hydroxylated rutile SnO2(110), with 4.7 terminal OH and 4.7 bridging OH per nm², after replacing 7.0 OH per nm² by Cl, reaction OH(surface) + HCl(g) → Cl(surface) + H2O(g), 1.29 nm² surface cell; r²SCAN+rVV10 (remark: not checked against measurements; sensitive to the slab's thickness); average reaction energy from zero to this coverage: -0.12 eV; mean energy change of the reaction on going from 4.7 nm⁻² to this coverage: 0.21 eV